First-principles data

OH adsorbed on N(CH₃)₂-precovered Mo(110) with 4.5 N(CH₃)₂ per nm², 1.12 nm² cell; rev-vdW-DF2; shortest O-Mo distance (adsorbate O, surface Mo) 2.14 angstrom; d(O–H) in the adsorbate 0.98 angstrom